Calculated properties

According to HSE06 hybrid DFT, RbAlSbH (P3m1) has a highest Gamma-point phonon wavenumber of the calculated cell of 1626 1/cm.
According to PET-OMAD-S (machine-learned potential), ScGe (scandium monogermanide) (P21/m) has a highest Gamma-point phonon wavenumber of the calculated cell of 272.9 1/cm.
According to DFT-LDA, Ba2CN2BrCl (Cm) has a highest Gamma-point phonon wavenumber of the calculated cell of 2049 1/cm and an enthalpy of mixing ΔH_mix from the C2/m end members Ba2CN2Br2 and Ba2CN2Cl2 of 7.37 meV per atom.
According to r2SCAN meta-GGA, Zn5CdO6 (R32) has a highest Gamma-point phonon wavenumber of the calculated cell of 593.0 1/cm.
At the r2SCAN meta-GGA level, SrTa2SO5 (Cm) shows a highest Gamma-point phonon wavenumber of the calculated cell of 745.5 1/cm.
According to r²SCAN+rVV10, HgCP2 (P21/c) has a highest Gamma-point phonon wavenumber of the calculated cell of 1359 1/cm.
According to r2SCAN meta-GGA, Sn5SiO12 (Cm) has a highest Gamma-point phonon wavenumber of the calculated cell of 1073 1/cm.
At the r2SCAN meta-GGA level, ordered Cs0.5Na0.5C (Pmmn) shows a highest Gamma-point phonon wavenumber of the calculated cell of 1883 1/cm.
According to DFT-LDA, ordered Al0.5Ga0.5Se2 (P1) has a highest Gamma-point phonon wavenumber of the calculated cell of 425.9 1/cm and an enthalpy of mixing ΔH_mix from the P-1 end members GaSe2 and AlSe2 of 1.266 meV per atom.
According to HSE06 hybrid DFT, Y4AlGa3O12 (P-1) has a highest Gamma-point phonon wavenumber of the calculated cell of 698.9 1/cm and an enthalpy of mixing ΔH_mix from the Pnma end members YGaO3 and YAlO3 of 3.987 meV per atom.
According to HSE06 hybrid DFT, ZnSiP2 (zinc silicon phosphide) (P-4m2) has a highest Gamma-point phonon wavenumber of the calculated cell of 520.6 1/cm.
At the PET-OMAD-S (machine-learned potential) level, Ga2InAsSb2 (Imm2) shows a highest Gamma-point phonon wavenumber of the calculated cell of 221.6 1/cm.
At the HSE06 hybrid DFT level, Fr2CuAgS4 (Amm2) shows a highest Gamma-point phonon wavenumber of the calculated cell of 398.6 1/cm.
According to HSE06 hybrid DFT, LiAgZnBr4 (I-4) has a highest Gamma-point phonon wavenumber of the calculated cell of 289.7 1/cm and an enthalpy of mixing ΔH_mix from the I-4 end members Ag2ZnBr4 and Li2ZnBr4 of 1.563 meV per atom.
At the DFT (PBEsol) level, cubic BaPbO3 (Pm-3m) shows a highest Gamma-point phonon wavenumber of the calculated cell of 654.8 1/cm.
At the PET-MAD-S 1.6 (machine-learned potential) level, In2Ge2Ga2TeSe5 (Amm2) shows a highest Gamma-point phonon wavenumber of the calculated cell of 172.3 1/cm.